Computed values

With DFT-r2SCAN, we obtain for AgSeO4 (space group C2/c) a bulk modulus of 21 GPa.